First-principles data

orthorhombic LaTaON2 (lanthanum tantalum oxynitride) (space group Fmmm, #69)
functional: r2SCAN+rVV10
formation energy per atom: -2.27 eV/atom

monoclinic In2Ga3P3Te3 (space group Cm, #8)
functional: hybrid DFT (HSE06)
formation energy per atom: -0.37 eV/atom

tetragonal Ti-Ta-Tl compound Ti2TaTl (space group P4/mmm, #123)
functional: DFT (r2SCAN)
formation energy per atom: -0.04 eV/atom

In2AsS (space group P4/mmm)
functional: r2SCAN+rVV10
formation energy per atom: -0.46 eV/atom

cubic hafnium tantalum carbide Hf7TaC8 (space group Fm-3m, #225)
functional: DFT (r2SCAN)
formation energy per atom: -1.06 eV/atom

cubic MoSi15F64 (space group P-43m, #215)
functional: rev-vdW-DF2
formation energy per atom: -3.13 eV/atom

orthorhombic cadmium beryllium selenide CdBeSe2 (space group Pna2_1, #33)
functional: DFT (r2SCAN)
formation energy per atom: -0.83 eV/atom

tetragonal Tl2MoOF5 (space group I4mm, #107)
functional: HSE06+D3
formation energy per atom: -2.21 eV/atom

tetragonal strontium nickel silicide SrNiSi3 (space group I4mm, #107)
functional: DFT (r2SCAN)
formation energy per atom: -0.45 eV/atom

hexagonal hafnium aluminum carbide Hf3Al3C5 (space group P6_3/mmc, #194)
functional: DFT (PBEsol)
formation energy per atom: -0.61 eV/atom

rock-salt magnesium selenide
functional: r2SCANh
formation energy per atom: -1.50 eV/atom
measured: formation enthalpy = -272 kJ/mol, or -1.41 eV/atom (NaCl type (B1), 298 K)

rhombohedral Mg3(AsO4)2 (trimagnesium diarsenate) (space group R-3m, #166)
functional: DFT (r2SCAN)
formation energy per atom: -2.19 eV/atom
measured: Mg3(AsO4)2 (phase not stated): formation enthalpy = -712.6 kcal/mol (single crystal)